DFT results

compound	space group	case	method	remark	result	measured
monoclinic GeHfO4	P2_1/m, no. 11	(0 1 0) surface plane, 5.8 Å thin film	MACE-MPA-0 (machine-learned potential)	-	specific surface energy 0.27 J/m^2	-
Ni3In2Bi2	C2/m	-	PBE	-	compression modulus 65 GPa	-
monoclinic Al2Ni	P2_1/m, no. 11	(0 1 0) surface plane, 7.0 Å thin film	PBE	-	density of states N(E) averaged over approximately E_F ± 0.2 eV 0.542 states/eV per atom	-
ScAl2In3N6	C2/m	(010) surface, 9.4 Å film	PBEsol	-	vacuum work function 4.79 eV	-
Sn3HfTe8	-	two-dimensional crystal	PBEsol	-	calculated E_gap 0.00 eV	-
B1 PbTe	-	(1 1 0) surface plane, 9.1 Å thin film	PBE	doubtful: it includes the strain energy of another functional's geometry	specific surface energy 0.21 J/m^2	-
orthorhombic WTaSi4	Cmmm, no. 65	(0 1 0) surface plane, 16.0 Å thin film	optB86b-vdW	-	vacuum work function 4.45 eV	-
monoclinic Na2GeO3	Cm, no. 8	substitutional antimony on the germanium site (Sb_Ge), 1 in every 6 substituted	PBEsol	-	a 6.346 Å; b 10.99 Å; c 4.905 Å; average of the 4 shortest interatomic distances from the doping site 1.991 Å; relative variation of the volume per atom 2.500 %	-
monoclinic Sc6Ga3YN10	Pm, no. 6	-	AM05	doubtful: it includes the strain energy of another functional's geometry	energy of mixing ΔE_mix (reference states: Y2Sc3N5 and Ga2Sc3N5, both in space group C2/m) 27.12 meV/atom	-
stishovite (SiO2)	-	(1 1 0) surface plane, 5.9 Å thin film	PBE+D3(BJ)	-	ionization energy 8.10 eV	SiO2 (amorphous): ionisation energy = 9.4 eV
wurtzite HgS	P63mc	(10-10) surface, 3.6 Å film	PBEsol	-	calculated E_gap 0.89 eV	bulk HgS (red HgS, P3121): band gap = 2.1 eV
monoclinic VSeO4	P2_1/c, no. 14	neutral vacancy on the oxygen sublattice (v_O) (next to 1 Se and 2 V), 48-atom host supercell, chemical potentials taken from the elemental phases	r²SCAN+D3(BJ)	doubtful: it includes the strain energy of another functional's geometry	formation energy E_f 3.77 eV	-
monoclinic Ge2Sb2Te5	Cm, no. 8	(0 1 0) surface plane, 6.0 Å thin film	PBEsol	-	ionization energy 4.37 eV	-
tetragonal AlKF4	P4/mbm, no. 127	-	MS2	doubtful: it includes the strain energy of another functional's geometry	E_f -3.27 eV atom⁻¹	-
PtTe	R-3m	P substituting for Te, under +1% of biaxial strain in the (0001) plane, 12.5% P	rev-vdW-DF2	-	a 4.026 Å; c 19.77 Å; average of the 3 shortest interatomic distances from the doping site 2.314 Å; relative variation of the volume per atom -0.881 %	-
rhombohedral InAlSbBi	R3m, no. 160	(11-20) surface plane, 4.6 Å thin film	PBE	-	calculated direct band gap 1.264 eV	-
tetragonal AlGa4PAs4	I-4m2, no. 119	(1 0 0) surface plane, 6.0 Å thin film	HSE06	-	calculated direct band gap 1.335 eV	-
cubic NiH	Fm-3m, no. 225	-	LDA	doubtful: it includes the strain energy of another functional's geometry	E_f -0.23 eV atom⁻¹	formation enthalpy = -4.4 kJ/mol
orthorhombic Ag5Zn3	Amm2, no. 38	-	vdW-DF-C09	-	E_f -0.07 eV atom⁻¹	-
SnNbTa2Te4Se4	-	two-dimensional crystal	PBEsol	doubtful: it includes the strain energy of another functional's geometry	E_f -0.39 eV atom⁻¹	-
orthorhombic MoW3	Cmmm, no. 65	(0 1 0) surface plane, 4.4 Å thin film	r²SCAN	-	vacuum work function 4.57 eV	-
TiBrCl	P4/nmm	neutral Ti-on-Br antisite, 24-atom cell	RPBE	doubtful	cell spin magnetic moment 15 μ_B; maximum atom-resolved spin moment 1.825 μ_B	-
cubic AlPtMo6	Pm-3, no. 200	-	PBEsol	-	a 4.937 Å	-
monoclinic ZnMgO2	Cm, no. 8	-	PBEsol	-	a 11.71 Å; b 3.270 Å; c 5.612 Å; ρ 4.262 g cm⁻³; mean nearest-neighbour (NN) spacing 1.968 Å; interaxial angle β in the conventional cell 118.1 °	-